{"compound": "Al7As5Sb2", "space_group": "I-4m2, No. 119", "system": "neutral O at an interstitial site, supercell of 28 atoms", "method": "DD-r²SCANH", "calculated largest gap near EF [eV]": 1.339, "calculated gap between the highest occupied and lowest unoccupied levels [eV]": 1.339}
{"compound": "Ga3Al2N2Sb3 (010) surface", "space_group": "Cm, No. 8", "system": "slab thickness = 7.7 Å", "method": "GGA-PBEsol", "CBM depth below vacuum [eV]": 3.97}
{"compound": "beta-TaNO", "space_group": "P21/c, No. 14", "system": "Cr incorporated on the Ta sublattice, 1 of 8 replaced", "method": "r²SCAN", "energy of substitution [eV]": 4.91}
{"compound": "BiInSb6Te12", "space_group": "P1", "method": "HSE06+D3(BJ)", "calculated largest gap near EF [eV]": 0.421, "calculated gap between the highest occupied and lowest unoccupied levels [eV]": 0.421}
{"compound": "PdPt3Te5Se3", "space_group": "R3, No. 146", "method": "DFT-LDA", "remark": "doubtful: differences from other cells or methods may come from unequal k-meshes, smearings or other settings", "bulk modulus [GPa]": 116}
{"compound": "V3Cr5", "space_group": "Im-3m, No. 229", "system": "neutral vanadium antisite on the Cr site (next to 8 Cr), Cr-rich environment, 32 atoms per supercell", "method": "rVV10", "remark": "doubtful: it includes the strain energy of another functional's geometry", "E_f [eV]": 0.15}
{"compound": "Ga8N7P", "space_group": "Cm", "system": "neutral Ga vacancy (site 5 of 6), 32-atom cell", "method": "MS1", "remark": "doubtful: the moment doesn't fit the electron count, so bands are partly filled on this k-mesh", "net spin magnetic moment per cell [Bohr magnetons]": 1.625, "largest atomic spin magnetic moment [Bohr magnetons]": 0.454}
{"compound": "RhIn2", "space_group": "Fm-3m", "system": "(111) surface, 10.9 Å film", "method": "GGA-PBEsol", "calculated bandgap energy [eV]": 0.00}